Formula	System	Method	Remark	Isotropic ²⁷Al hyperfine coupling a [MHz]	Axial ²⁷Al hyperfine coupling b (A∥ = a + 2b) [MHz]
w-aluminium nitride	Ca atom occupying an Al lattice site adjacent to interstitial H, charge +1, spin 1/2, about C1 symmetry, nucleus: Al with 4 N at 1.85 to 1.94 Å, 1.94 Å from the atom with the most spin	DFT-HSE06	the isotropic part lacks core polarization	-22.1	1.08